First-principles data

compound, space group, system, functional, remark, result
Au6CuInSn8, P-3m1, "neutral Cu interstitial, 48-atom cell, from the pure elements", PET-OMat-S (machine-learned potential), -, formation energy 0.04 eV
Hf2Zr3Rh3, Immm, -, MS-PBEl, doubtful: it includes the strain energy of another functional's geometry, formation energy -0.61 eV/atom